DFT (r2SCAN) gives TaW2Ge [No. 86] a mass per unit volume of 16.08 g/cm^3, a formation energy with respect to competing phases of 179 meV atom⁻¹, a cohesive energy E_c of 6.93 eV per atom and a N(E_F) of 0.52 per eV per atom.
r²SCAN+U gives AgCuRhTiO4 [P21/c] an E_form of -1.59 eV per atom.
DFT (r2SCAN) predicts that YAuZn4 [No. 187] has a modulus of rigidity (G) of 48 GPa and an elastic modulus (E) of 124 GPa.
DFT (r2SCAN) gives RbCl4F5 [No. 87] an average volume per atom of 21.9 Å^3/atom.
DFT (r2SCAN) predicts that Sr2La2O5 [No. 164] has a net magnetic moment μ of 0.00 μB/atom.
hybrid DFT (HSE06) gives HfTa3WB5O20 [No. 109] an average volume per atom of 8.8 Å^3/atom.
DFT (r2SCAN) predicts that B2S3 [P1] has an E_form of -0.47 eV per atom. Experimentally, B2S3 (phase not stated) has a formation enthalpy of -252.2 kJ/mol (298.15 K).
r²SCAN+rVV10 predicts that Hf3P2S3 [No. 11] has an average volume per atom of 21.1 Å^3/atom.